Within r²SCAN+D3(BJ), TeSeO6 (space group C2) is found to have a volume of 12 Å³ per atom.
In$_{4}$GaAlAs$_{5}$P (space group Cm, monoclinic) was studied in DFT-PBE, where its volume equals 27 Å³ per atom.